Simulation summary

Within HSE06 hybrid DFT, Ga$_2$RhIn$_3$ [Immm] (lattice fixed to that of Mg$_3$RhGa$_2$) (remark: doubtful: it relaxed to a cell whose proportions differ from the given one's by over 8%) is found to have a D(E) averaged from about 0.2 eV below to about 0.2 eV above E$_F$ of 0.309 states/eV per atom. Within r2SCAN meta-GGA, Rh$_4$Pt$_3$Ir [R-3m] (under 3 GPa pressure) is found to have a D(E) averaged from about 0.2 eV below to about 0.2 eV above E$_F$ of 1.440 states/eV per atom.